Computed values

Within RPBE//r2SCAN+rVV10, the etch step *NH + HBr(g) → Br (on 3 Mo) + *NH-H (HBr splitting its H-Br bond; once the site has reacted with 1 HBr) on bare β-Mo2N(001) (1.44 nm² cell) (remark: not checked against measurements; its electronic state is in doubt; r2SCAN+rVV10's magnetism here may be an artefact; the surface is metastable, as it has a lower form) is found to have a ΔE_rxn (separated reactants → product) of -1.45 eV.
Within r2SCAN on HSE06 geometries, the Va_Ga–As_Ga complex in gallium arsenide (GaAs) (charge 0, spin 1/2, about C1 symmetry, nucleus: As with 3 Ga at 2.42 to 2.45 Å, 3.66 Å from the atom with the most spin) (remark: probably depends on the cell's size; the isotropic part lacks core polarization; in a test radical the isotropic part was over 25% off the all-electron value) is found to have a ⁷⁵As isotropic hfcc of 69.9 MHz and an axial hyperfine interaction parameter b for ⁷⁵As (where A∥ = a + 2b) of 12.2 MHz.
an individual Au atom on an uncovered NiAl(110) substrate was studied in transition-state theory on r2SCAN+rVV10 (remark: this method missed its lab check on barriers), where its Γ_hop per path in the easiest direction at 25 °C equals 1.9e+06 s⁻¹, its Γ_hop per path in the easiest direction at 100 °C equals 2.9e+07 s⁻¹, its Γ_hop per path in the easiest direction at 250 °C equals 6.1e+08 s⁻¹ and its Γ_hop per path in the easiest direction at 400 °C equals 3.3e+09 s⁻¹.
a bilayer of GaSe-type GaInTe2 (Te-Ga-In-Te from the bottom) on GaSe-type GaInTe2 (Te-In-Ga-Te from the bottom) sliding from AbbA BaaB to AbbA CbbC stacking (sites labeled bottom to top, uppercase for anions and lowercase for cations) was studied in rev-vdW-DF2 (remark: not checked against measurements; sensitive to the choice of valence shells), where its interlayer binding energy (in AbbA CbbC stacking) equals 16.10 meV/Å², its interlayer sliding barrier from the AbbA CbbC stacking equals 32.33 meV per unit cell, its sliding barrier per area (out of AbbA CbbC stacking) equals 2.112 meV/Å², its energy barrier to sliding out of AbbA BaaB stacking equals 17.60 meV per unit cell and its peak interlayer shear stress (out of AbbA CbbC stacking) equals 432 MPa.